Calculated properties

r2SCAN meta-GGA run on Sn3ZnMg4 [No. 123] finished: formation energy = -0.06 eV per atom
DFT-LDA run on TiMnFePt [F-43m] (remark: doubtful: it includes the strain energy of another functional's geometry) finished: formation energy = -0.31 eV per atom
SevenNet-l3i5 (machine-learned potential) run on AgNi2Sc [No. 123] finished: formation energy = -0.26 eV per atom
r2SCAN+rVV10 run on PbThBr6 [No. 163] finished: formation energy = -1.82 eV per atom
HSE06 hybrid DFT run on Al2InP2Sb [No. 119] finished: formation energy = -0.40 eV per atom
PET-OMat-S (machine-learned potential) run on CoPTe [No. 31] finished: formation energy = -0.29 eV per atom
r2SCAN-L run on IrSn2 [Fm-3m] (remark: doubtful: it includes the strain energy of another functional's geometry) finished: formation energy = -0.27 eV per atom
SevenNet-l3i5 (machine-learned potential) run on AlScTe3 [No. 148] finished: formation energy = -0.78 eV per atom
r2SCAN meta-GGA run on CdAl4SbAs2PSe [Pm] finished: formation energy = -0.57 eV per atom
r2SCAN meta-GGA run on Hf2Ti5N7 [R-3m] finished: formation energy = -1.90 eV per atom
r2SCAN meta-GGA run on PdRh3 [No. 139] finished: formation energy = 0.08 eV per atom
MS-PBEl run on Ti5Ga11 [P4mm] (remark: doubtful: it includes the strain energy of another functional's geometry) finished: formation energy = -0.46 eV per atom
SevenNet-l3i5 (machine-learned potential) run on Ag3Ca2BaO6 [No. 12] finished: formation energy = -1.42 eV per atom
DFT (PBEsol) run on Ag2SiS3 [P21/c] finished: formation energy = -0.39 eV per atom
WC run on SiO2 [No. 182] (remark: doubtful: it includes the strain energy of another functional's geometry) finished: formation energy = -2.86 eV per atom [expt.: SiO2 (alpha quartz, P3121): formation enthalpy = -910.7 kJ/mol (single crystal, 298.15 K)]
r2SCAN meta-GGA run on 6H-Ta2Ba4O9 [No. 176] finished: formation energy = -3.23 eV per atom
optB88-vdW run on Bi2In3Ba2 [No. 12] (remark: doubtful: it includes the strain energy of another functional's geometry) finished: formation energy = -0.50 eV per atom
DFT-LDA run on PdCuZnAl [P4mm] (remark: doubtful: it includes the strain energy of another functional's geometry) finished: formation energy = -0.46 eV per atom
DFT-LDA run on BiInCuCo [No. 26] (remark: doubtful: it includes the strain energy of another functional's geometry) finished: formation energy = 0.16 eV per atom
MACE-MPA-0 (machine-learned potential) run on RhIrSrO6 [No. 149] finished: formation energy = -1.43 eV per atom
HSE06 hybrid DFT run on Cu8Au3 [No. 12] finished: formation energy = -0.06 eV per atom
vdW-DF2 run on Ru4Mn2Sc3Hf3 [No. 139] (remark: doubtful: it includes the strain energy of another functional's geometry) finished: formation energy = -0.48 eV per atom
r2SCAN meta-GGA run on InGa4AsSb4 [Imm2] finished: formation energy = -0.26 eV per atom
DFT (PBEsol) run on Al3GaPSb3 [No. 38] finished: formation energy = -0.18 eV per atom